DFT results

We ran r2SCAN ΔSCF on r2SCAN+rVV10 geometries on a surface Al atom (bonded to F and 3 N; 1.7 Å below the adsorbate-free surface's top heavy atom) beside reacted SiH2Cl2 (split into ClH2Si (on Al and F) and Cl (on Al)) on AlN(0001), with three F for every four top Al atoms (coverage 1.00 per nm²) (remark: its lab check passed, but had no case like this; the slab has an unscreened polarization field; the slab's own field lowers the top's lines by roughly 0.55 eV against the substrate's; other products may be lower) and found that its aluminum 2p3/2 core-electron binding energy shift (ΔCEBE) from the same level in the substrate is -0.31 eV and its initial-state part of BE(Al 2p3/2) − BE(substrate Al 2p3/2) is -0.73 eV.